Calculated properties

Ta2AlC (space group P63/mmc, No. 194), vacancy-mediated migration of Ag, substitutional on the Al site, paired with V_Al | DFT (r2SCAN) | local magnetic moment on Ag in the most stable configuration: 0 μ_B | ground-state relaxation volume: 2.8 Å³ | closest Ag-Ta contact in the lowest-energy structure: 2.88 Å | closest Ag-Al contact in the lowest-energy structure: 3.00 Å